rhombohedral perovskite GaLaO3 by Boltzmann equation in r2SCAN -> r2SCAN BTE coherent share of κ_lat at 300 K 15.89 %, ratio of maximum to minimum directional lattice thermal conductivity at 300 K from the Boltzmann transport equation with the r2SCAN functional 1.29, smallest principal value of the lattice thermal conductivity tensor at 300 K calculated with the r²SCAN functional 3.06 W/(m·K), r2SCAN BTE mode-averaged phonon linewidth normalized by frequency at 300 K 3.82 %, directionally averaged lattice thermal conductivity κL at 300 K from the r2SCAN phonon BTE 3.36 W/(m·K)
ZnLa2O4 (space group Pnma) by HSE06 -> computed minimum direct band gap 4.40 eV, ρ_calc 5.60 g/cm^3, energy relative to competing phases 36 meV per atom
Sn2O3 (space group R-3) by HSE06 -> computed minimum direct band gap 3.48 eV
Tb2(CN2)NBr (space group Cmmm) by r2SCAN (remark: 4f moments left out) -> total magnetic moment per atom 0.00 Bohr magnetons per atom
Ti6Ge5 (space group Ibam) by r2SCAN -> B0 139 GPa
Li2SiSe3 (space group Cc) by r2SCAN+rVV10 -> κph,a (300 K, r2SCAN BTE) 3.52 W/(m·K), b-axis κl at T = 300 K obtained by solving the BTE with the r²SCAN functional 3.52 W/(m·K), κph ∥ c (300 K, BTE, r2SCAN) 4.45 W/(m·K), phonon mean-free-path at a normalised accumulated thermal conductivity of 0.5 at 300 K (Peierls–Boltzmann equation, r²SCAN) 81.4 nm, average LTC at 300 K excluding isotope scattering, from r2SCAN Boltzmann transport calculations 3.87 W/(m·K), four-phonon (4ph) share of scattering among the phonons responsible for heat transport at 300 K from the Peierls–Boltzmann equation in r2SCAN 13.6 %
Co7Fe3 (space group C2/m) by r2SCAN+rVV10 -> average volume per atom 11.1 Å³/atom
CuSr2N2 (space group I4/mmm) by r2SCAN (remark: the magnetic order is undecided) -> total magnetic moment per atom 0.20 Bohr magnetons per atom
Tc2CoSn3 (space group Cmmm) by r2SCAN -> computed E_gap 0.00 eV
Sn2TiO4 (space group P4_2/mbc), temperature: 300, mass of: Sn, mass: 40.0 by Boltzmann equation in r2SCAN+U, with Sn's mass set to 40 -> κl,avg (300 K, BTE, r2SCAN+U, mass of one element modified) 5.40 W/(m·K), largest eigenvalue of the κl tensor at 300 K (Peierls–Boltzmann equation, r2SCAN+U, mass of one species rescaled) 8.30 W/(m·K), lattice thermal conductivity along the least conductive direction at 300 K (BTE, r2SCAN+U, atomic mass of one element modified) 3.95 W/(m·K), r²SCAN+U Boltzmann-transport phonon thermal conductivity anisotropy factor (maximum/minimum) at 300 K with one element's atomic mass altered 2.10, isotopically pure κ_lat at 300 K (orientational average, phonon BTE, r²SCAN+U, mass substitution on one element) 5.45 W/(m·K), mean relative phonon linewidth at 300 K (BTE, r2SCAN+U, one element's mass changed) 4.23 %
Ba2NF (space group R-3m), temperature: 300, carriers: electrons, doping: 19 by r2SCAN -> input longitudinal modulus for the AMSET calculation 86 GPa
Nb5B6 (space group Cmmm) by r2SCAN -> ρ_calc 7.40 g/cm^3, energy relative to competing phases 0 meV per atom, E_coh per atom 7.14 eV per atom, density of states at the Fermi level 0.27 per eV per atom
Ta2Si (space group Pnma) by r2SCAN+rVV10 -> ρ_calc 13.39 g/cm^3, energy relative to competing phases 30 meV per atom, E_coh per atom 7.76 eV per atom, density of states at the Fermi level 0.31 per eV per atom; vs measured: Ta2Si (Al2Cu type, I4/mcm): density 13.56 g/cm³
BaY2Te4O12 (space group P-1) by r2SCANh -> computed E_gap 4.80 eV
SrMo2O12P2 (space group P2_1/c) by r2SCAN -> total magnetic moment per atom 0.00 Bohr magnetons per atom
In4Mg7La3 (space group C2/m), (201) slab by r2SCAN+rVV10 -> surface formation energy 1.03 J/m²
NaCl-type InP, (311) slab by r2SCAN (remark: perhaps lowered by a distortion) -> surface formation energy 0.51 J/m²; vs measured: InP (F-43m): surface energy 0.86 J/m² (single crystal, (110) face, indentation bend fracture)
Ga2SbP (space group P-4m2) by HSEsol -> formation energy from the elements -0.29 eV per atom
BaAgGa6 (space group P4/mmm), (111) surface by r2SCAN -> surface formation energy 0.80 J/m²
HoBr2F (space group Cmcm) by r2SCAN+rVV10 -> formation energy from the elements -2.89 eV per atom
HfZr3O (space group Pm-3m) by r2SCAN -> modulus of rigidity (G) 73 GPa, Young modulus 186 GPa
InMgSc (space group P6_3/mmc) by isotropic Eliashberg theory in r2SCAN -> isotropic Eliashberg Tc 0.0 K
Ta2Ti2C3 (space group R-3m) by r2SCAN -> formation energy from the elements -0.80 eV per atom
InHg2AgTe4 (space group I-42m), (110) slab by r2SCAN+rVV10 -> surface formation energy 0.33 J/m²